## Hg2Cd3O5 in R3m
PBEsol results
volume: 16.9 Å³ per atom

## tin indium selenide (SnIn4Se7) in P-3m1
BEEF-vdW results
volume: 28.3 Å³ per atom

## ordered Ga0.25Al0.75As0.25Sb0.75 in P3m1, -1% biaxial strain in the (10-10) plane
PET-OMAD-S (machine-learned potential) results
volume: 27.2 Å³ per atom

## V-Pd-Pt compound V4Pd5Pt3 in C2, +4.5% biaxial strain in the (001) plane
PBEsol results
volume: 14.6 Å³ per atom